Simulation summary

PBEsol run on CuAu-ordered GaAlN2 in P-4m2, No. 115, biaxial ε_∥ = +2.4%, (001) plane finished: perpendicular strain ε_⊥ along the (001) normal = -2.792 %
PBEsol run on PbTiO3 (PTO) in P4mm, No. 99, biaxial ε_∥ = +1%, (001) plane finished: perpendicular strain ε_⊥ along the (001) normal = -2.353 %
PBEsol run on tetragonal silicon disulfide in I-42d, No. 122, biaxial ε_∥ = -1.5%, (001) plane finished: perpendicular strain ε_⊥ along the (001) normal = 1.687 %
PBEsol run on ZrO2 in P42/nmc, +1% biaxial strain in the (001) plane finished: perpendicular strain ε_⊥ along the (001) normal = -0.398 %
PBEsol run on D022-TiGa3, biaxial ε_∥ = +0.5%, (001) plane finished: perpendicular strain ε_⊥ along the (001) normal = -0.254 %
PBEsol run on zinc-blende ZnS in F-43m, No. 216, biaxial ε_∥ = +1%, (001) plane (remark: doubtful) finished: perpendicular strain ε_⊥ along the (001) normal = -1.240 %
PBEsol run on NbSiAs in P4/nmm, No. 129, biaxial ε_∥ = +1%, (001) plane finished: perpendicular strain ε_⊥ along the (001) normal = -0.527 %
PBEsol run on ScInN2 in P4/mmm, -2% biaxial strain in the (001) plane finished: perpendicular strain ε_⊥ along the (001) normal = 1.721 %